With r²SCAN, we obtain for a dilute As solute in Nb5Ge3 [I4/mcm] (remark: it replaces Ge) an enthalpy of solution at saturation of 0.05 eV and a volume difference relative to the pure host of -0.6 Å³ per solute atom.

With r²SCAN, we obtain for a dilute Ni impurity in eta′-Cu₆Sn₅ (remark: it replaces Cu) an enthalpy of solution at saturation of -0.14 eV and a volume difference relative to the pure host of -3.9 Å³ per solute atom.

With r²SCAN, we obtain for a dilute Ga solute in Zr2Si [I4/mcm] (remark: it replaces Si) an enthalpy of solution at saturation of 0.00 eV and a volume difference relative to the pure host of 2.9 Å³ per solute atom.

Calculations on a dilute P solute in ZrGe2 [Cmcm] with r²SCAN (remark: it replaces Ge) yield an enthalpy of solution at saturation of 1.13 eV and a volume difference relative to the pure host of -2.6 Å³ per solute atom.

With r²SCAN, we obtain for a dilute Mn impurity in Zr₃Te [I4̄, #82] (remark: it replaces Te) an enthalpy of solution at saturation of 0.35 eV, a volume difference relative to the pure host of -3.9 Å³ per solute atom and a magnetic moment m of the solute of 3.5 μB.

With r²SCAN, we obtain for a dilute V impurity in Ni₂₀Ga₃B₆ [Fm3̄m, #225] (remark: it replaces Ga) an enthalpy of solution at saturation of -0.31 eV and a volume difference relative to the pure host of -0.8 Å³ per solute atom.

Calculations on a dilute Sb impurity in cubic iron germanide with r²SCAN (remark: it replaces Ge) yield an enthalpy of solution at saturation of 0.99 eV and a volume difference relative to the pure host of 9.0 Å³ per solute atom.

Calculations on a dilute Si impurity in B2 TiRe with r²SCAN (remark: it replaces Re) yield an enthalpy of solution at saturation of 0.09 eV and a volume difference relative to the pure host of -0.2 Å³ per solute atom.

Calculations on a dilute V solute in Bi2Ir2O7 [Fd-3m] with r²SCAN (remark: it replaces Ir) yield an enthalpy of solution at saturation of 1.02 eV and a volume difference relative to the pure host of 1.8 Å³ per solute atom.

Calculations on a dilute Fe impurity in niobium arsenide [I4₁md, #109] with r²SCAN (remark: it replaces Nb) yield an enthalpy of solution at saturation of 1.28 eV, a volume difference relative to the pure host of -2.2 Å³ per solute atom and a magnetic moment m of the solute of 3.1 μB.

Calculations on a dilute Zn impurity in α-tantalum hemicarbide [P3̄m1, #164] with r²SCAN (remark: it replaces Ta) yield an enthalpy of solution at saturation of 2.40 eV and a volume difference relative to the pure host of -0.8 Å³ per solute atom.

With r²SCAN, we obtain for a dilute B solute on Si's site in Ti5Si [R32] an enthalpy of solution at saturation of 1.96 eV and a volume difference relative to the pure host of -7.4 Å³ per solute atom.

Calculations on dilute Mg_{Ti} in Ti₃B₄ [Immm, #71] with r²SCAN yield an enthalpy of solution at saturation of 2.43 eV and a volume difference relative to the pure host of 1.8 Å³ per solute atom.

With r²SCAN, we obtain for a dilute Mn solute in B2 RuAl [Pm-3m] (remark: it replaces Al) an enthalpy of solution at saturation of 0.14 eV, a volume difference relative to the pure host of -0.2 Å³ per solute atom and a magnetic moment m of the solute of 3.0 μB.

With r²SCAN, we obtain for a dilute Zn solute in hexagonal WC [P-6m2] (remark: it replaces W) an enthalpy of solution at saturation of 4.39 eV and a volume difference relative to the pure host of 0.3 Å³ per solute atom.

With r²SCAN, we obtain for a dilute Se impurity in Cu₂MnAl Heusler alloy (remark: it replaces Cu) an enthalpy of solution at saturation of 2.89 eV and a volume difference relative to the pure host of 10.7 Å³ per solute atom.

Calculations on dilute Mg_{Nb} in Nb₅N₆ [P6₃/mcm, #193] with r²SCAN yield an enthalpy of solution at saturation of -0.45 eV and a volume difference relative to the pure host of -1.6 Å³ per solute atom.

With r²SCAN, we obtain for a dilute Zr solute in L10 FePt [P4/mmm] (remark: it replaces Fe) an enthalpy of solution at saturation of 0.96 eV, a volume difference relative to the pure host of 8.3 Å³ per solute atom and a magnetic moment m of the solute of -0.2 μB.

Calculations on a dilute Cu impurity in Mo₃Pd₂N [P4₁32, #213] with r²SCAN (remark: it replaces Pd) yield an enthalpy of solution at saturation of -0.08 eV and a volume difference relative to the pure host of -2.5 Å³ per solute atom.

With r²SCAN, we obtain for a dilute S impurity in CaPdIn₂ [Cmcm, #63] (remark: it replaces In) an enthalpy of solution at saturation of 2.74 eV and a volume difference relative to the pure host of 2.4 Å³ per solute atom.

Calculations on dilute O_{S} in Ni₂Ta₉S₆ [P6̄2m, #189] with r²SCAN yield an enthalpy of solution at saturation of 0.77 eV and a volume difference relative to the pure host of -6.3 Å³ per solute atom.

With r²SCAN, we obtain for a dilute Zr impurity in chromium monogermanide [P2₁3, #198] (remark: it replaces Cr) an enthalpy of solution at saturation of 1.08 eV, a volume difference relative to the pure host of 13.5 Å³ per solute atom and a magnetic moment m of the solute of 0.1 μB.

With r²SCAN, we obtain for a dilute Au impurity in B20 iron monosilicide (remark: it replaces Fe) an enthalpy of solution at saturation of 1.64 eV and a volume difference relative to the pure host of 8.6 Å³ per solute atom.

With r²SCAN, we obtain for a dilute Ti solute in ε-Ag3Sn [Pmmn] (remark: it replaces Ag) an enthalpy of solution at saturation of 0.82 eV and a volume difference relative to the pure host of -0.9 Å³ per solute atom.